Within LAK on r²SCAN geometries, a Ga atom (bonded to 4 O; 3.95 Å from the defect) at interstitial H (charge +1; as a hydroxyl; nearest metals In at 2.4 Å, Ga at 2.5 Å, In at 2.6 Å, Ga at 3.0 Å and Ga at 3.4 Å) in amorphous In-Ga oxide (In:Ga = 1:5) (remark: such values missed their lab check; a learned potential made the glass; the sign means little, as η is near 1) is found to have a quadrupole interaction constant C_Q of the ⁷¹Ga nucleus of -3.1 MHz. Within ωB97M-V//ωB97X-D3(BJ), the gas-phase ligand exchange MoO2Br2 + Al(N(CH3)2)3 → MoO2(N(CH3)2)Br + Al(N(CH3)2)2Br (remark: not checked against measurements) is found to have a H(products) − H(reactants) at 298 K of -68.9 kJ/mol, a free enthalpy of reaction ΔrG at 100 °C and 1 bar of -76.3 kJ/mol, a free enthalpy of reaction ΔrG at 200 °C and 1 bar of -78.2 kJ/mol, a free enthalpy of reaction ΔrG at 300 °C and 1 bar of -80.0 kJ/mol and a free enthalpy of reaction ΔrG at 400 °C and 1 bar of -81.8 kJ/mol.